* hydroxylated α-Al2O3(0001) termination with 15.3 μ-OH/nm², Cl atom (bonded to W; accepting 2 H bonds from O; one of 3 alike) of intact adsorbed WOCl4, areal coverage of 0.73 per square nanometer: r2SCAN ΔSCF on r2SCAN+rVV10 geometries (remark: its lab check passed, but had no case like this; a bond of the surface opens; less sure, as electrons probably drifted into a level that the hole pulls down) Cl 2p3/2 BE (vs. E_vac of the adsorbate-free surface, one-point calibration to experiment) 203.40 eV